DFT results

crystal & symmetry & method & result \\
\hline
Hf5N4 & R-3m & r2SCAN meta-GGA & N(E_F) with SOC 0.46 per eV per atom; SOC-corrected cohesive energy 7.15 eV per atom \\
PtAu2Sn3 & R-3c & r2SCAN meta-GGA & avg. Bader charge (Pt) -0.92 e; avg. Bader charge (Au) -0.70 e; avg. Bader charge (Sn) 0.77 e \\